{"compound": "Ca5MgSe6", "space_group": "P-62m", "method": "BLYP", "hole effective mass mh* harmonically averaged over directions [m_e]": 0.426}
{"compound": "CrMoCN", "space_group": "P-3m1", "method": "LDA", "mean density of states in a window of roughly ±0.2 eV centred on EF [states/eV per atom]": 0.400}
{"compound": "Ru2Co3Ni2", "space_group": "R3m", "system": "(11-20) facet, 5.1 Å thick film", "method": "r2SCAN", "net magnetic moment μ [Bohr magnetons per atom]": 1.4}
{"compound": "Ca2GaAl2", "space_group": "C2/m", "method": "rMGGAC", "mean density of states in a window of roughly ±0.4 eV centred on EF [states/eV per atom]": 0.382}
{"compound": "Zr3NiSi3", "space_group": "C2/m", "system": "Ge substituting for Si (next to 1 Ni, 1 Si and 7 Zr), 8.33% Ge", "method": "r2SCAN", "length of lattice vector a [Å]": 9.872, "unit-cell parameter b [Å]": 3.856, "unit-cell parameter c [Å]": 12.97, "doped-site bond distance d_avg, averaged over the 9 nearest neighbours [Å]": 2.732, "relative variation of the volume per atom [%]": 0.428}
{"compound": "Ba4ZnAg2Al", "space_group": "Pmm2", "method": "PBEsol", "formation energy from the elements [eV per atom]": -0.2}
{"compound": "LaPdNi3B", "space_group": "P6/mmm", "system": "Mn atom occupying a Ni lattice site (MnNi), site fraction 1/18", "method": "PBEsol", "mean density of states in a window of roughly ±0.4 eV centred on EF [states/eV per atom]": 0.494, "spin polarization near the Fermi level [%]": -11.31, "net spin magnetization integrated over the cell [μB]": 2.156, "largest on-site spin moment [μB]": 2.207}
{"compound": "Sc3Pt2In", "space_group": "P4/mmm", "system": "(101) facet, 12.6 Å thick film", "method": "HSE06", "electron work function [eV]": 3.8}
{"compound": "L12 TaRh3", "space_group": "Pm-3m", "system": "(111) facet, 13.3 Å thick film", "method": "optB88-vdW", "electron work function [eV]": 5.3}
{"compound": "BaCo3NiO8", "space_group": "R-3m", "method": "PBEsol", "largest on-site spin moment [μB]": 0.286}
{"compound": "LaPdSn", "space_group": "P-62m", "system": "(10-10) surface, 13.1 Å film", "method": "r2SCAN", "average nearest-neighbor distance [Å]": 2.916, "slab thickness d between the centres of the outermost atoms [Å]": 11.84, "shortest nearest-neighbor distance [Å]": 2.800}
{"compound": "Sc4C3", "space_group": "I-43d", "system": "Bi atom occupying a Sc lattice site (BiSc), site fraction 1/16", "method": "r2SCAN", "length of lattice vector a [Å]": 7.280, "doped-site bond distance d_avg, averaged over the 3 nearest neighbours [Å]": 2.334, "relative variation of the volume per atom [%]": 2.558}
{"compound": "Fe3Co2Ni", "space_group": "P4mm", "system": "(110) facet, 3.5 Å thick film", "method": "HISS", "net magnetic moment μ [Bohr magnetons per atom]": 2.3}
{"compound": "ordered Cd0.2Zn0.8Se0.4Te0.6", "space_group": "Cm", "system": "(010) facet, 4.2 Å thick film", "method": "HSE06", "calculated E_gap [eV]": 3.1}
{"compound": "Au2ZnAl2", "space_group": "Pmmn", "system": "(010) facet, 4.3 Å thick film", "method": "r2SCAN", "mean density of states in a window of roughly ±0.2 eV centred on EF [states/eV per atom]": 0.364}
{"compound": "ZrTiAg", "space_group": "I4mm", "system": "(100) facet, 9.3 Å thick film", "method": "r2SCAN", "mean density of states in a window of roughly ±0.2 eV centred on EF [states/eV per atom]": 1.060}